DFT results

Crystal	Space group	Case	Theory	Result	experimental value
rhombohedral NiMn2GeO6	R3	-	r2SCAN+rVV10	volume 10 Å³ per atom	-
Cu2MnSiS4	Pmn21	-	r2SCAN+rVV10	density 3.86 g/cm³; energy above competing phases -13 meV/atom; cohesive energy 4.32 eV/atom	density = 3.7431 g/cm³ (orthorhombic, calculated from X-ray cell)
natisite-type Li2TiSiO5	-	-	DFT-r2SCAN	formation energy -2.9 eV per atom	-
tetragonal Pd2InBi	P4/mmm	-	DFT-r2SCAN	magnetic moment 0.0 μB per atom	-
hexagonal Sc2WB6	P63/mmc	-	DFT-PBE	magnetic moment 0.0 μB per atom	-
trigonal Lu2YMg3	P-3m1	-	DFT-r2SCAN	formation energy -0.1 eV per atom	-
tetragonal Na2CoS2	P42/nmc	-	r2SCAN+rVV10	density 2.78 g/cm³; cohesive energy 3.42 eV/atom	-
orthorhombic AlOI	Pmmn	-	DFT-HSE06	calculated band gap 3.1 eV	-
rhombohedral Na2Cu11Au6	R-3m	-	DFT-r2SCAN	formation energy -0.1 eV per atom	-
iodargyrite (AgI)	-	-	r2SCAN+rVV10	formation energy -0.2 eV per atom	formation enthalpy = -14.9 kcal/mol, or -0.323 eV/atom (hexagonal)
monoclinic TaW4SiB2	C2/m	no spin	DFT-PBE	volume 13 Å³ per atom	-
cubic NaTl2AlF6	Fm-3m	-	DFT-HSE06	volume 15 Å³ per atom	-